{"formula": "regular Si atom (as a self-trapping site) near the interface of La-doped HfO2/SiO2 on Si(001)", "case": "Si(001)/a-SiO2, lower interface (#4), 2.0 Å into the SiO2, bonded to 4 O", "xc": "hybrid DFT (HSE06)", "remark": "one site in one model; shallow levels aren't counted", "stable defect charge state q from VBM to CBM of Si [e]": 0.00}